Benchmark for La2Rh3Si5 (Ibam)

Superconducting temperature
- calculated, r²SCAN, by McMillan's formula: 3.9 K
- calculated, DFT-r2SCAN: 3.4 K
- calculated, r²SCAN, by Allen and Dynes formula: 4 K
- expt.: 4.45 K (oI40 (Co3Si5U2 type))

Band gap
- calculated, DFT-r2SCAN: 0.00 eV
- calculated, r²SCAN+rVV10: 0.00 eV
- expt.: 0 eV (oI40 (Co3Si5U2 type), a metal, no gap)